Computed values

DFT-LDA gives AgCu5Sn2 (Pm) (-1.5% uniaxial strain along [100]) a longest distance from Ag to its first shell of neighbours of 2.871 Å and a mean transverse strain of 0.602 %.